Calculated properties

[transition-state theory on PBEsol with r2SCAN+rVV10's prefactor] isolated Mo adatom on one Pd layer pseudomorphic with Cu(100) (remark: not checked against measurements; the adatom is metastable, as it's lower once it enters or rearranges the surface; the adatom is partly embedded, or the surface buckles under it; probably depends on the cell's size; functionals disagree on its spin; the added element's arrangement is assumed; the prefactor is assumed, and may be tenfold off): rate per path of exchange with a surface atom (25 °C) = 16000 s⁻¹, rate per path of exchange with a surface atom (100 °C) = 770000 s⁻¹, rate per path of exchange with a surface atom (250 °C) = 6.5e+07 s⁻¹, rate per path of exchange with a surface atom (400 °C) = 7.6e+08 s⁻¹